According to PET-MAD-S 1.6 (machine-learned potential), WN (#186) has an elastic constant C44 of 58.06 GPa, a Poisson's ratio (Hill average) of 0.357, a longitudinal speed of sound in a polycrystal of 5.173 km/s, a transverse speed of sound in a polycrystal of 2.438 km/s and an elastic Debye temperature of 358.4 K. According to LDA, Si3C (P-4m2) (+3.6% biaxial strain in the (001) plane, other dimensions held) has a density of states within about 0.2 eV of the Fermi level of 0.093 states/eV per atom, an energy relative to the unstrained cell of 30.41 meV/atom and a mean in-plane stress, positive in tension of 9.250 GPa. At the PBE+D3(BJ) level, HfSnS4 (C2/m) shows a shortest distance from Hf to its first shell of neighbours of 2.537 Å and a longest distance from Hf to its first shell of neighbours of 2.586 Å. According to mBJ, CsTlCl3 (#225) (+2% uniaxial strain parallel to [111]) has a calculated smallest direct gap of 1.951 eV. According to PBE, CaBrCl (P2/m) (-1.2% biaxial strain in the (001) plane) has a mean electron mass of 0.73 m_e. According to HSE06@PBE, In4Ga4SSe7 (#156) has a calculated smallest direct gap of 1.108 eV. According to PET-OMAD-S (machine-learned potential), Cd3HgS4 (#156) (in the unit cell of Cd3HgSe4) has a lowest optical phonon at the zone centre (negative if imaginary) of 28.78 cm⁻¹. According to PET-MAD-S 1.6 (machine-learned potential), Pb2SSe (R-3m) has a bulk modulus of 52 GPa.